Calculated properties

compound & system & functional & remark & adsorption energy before reaction (negative if bound) [eV] & reaction energy (from the separated reactants to the separated products) [eV] & reaction energy (from the separated reactants to the adsorbed products, before desorption) [eV] & desorption energy of the gaseous product [eV] \\
\hline
alpha-cristobalite SiO2 (101) surface bearing 4.9 F per square nanometre & ligand transfer F* + PCl3 → Cl* + PFCl2, which hands Cl to a top Si atom (originally bonded to 3 O and 1 F), 1.63 nm² cell & rev-vdW-DF2//r2SCAN+rVV10 & not checked against measurements & -0.28 & 0.23 & 0.05 & 0.18 \\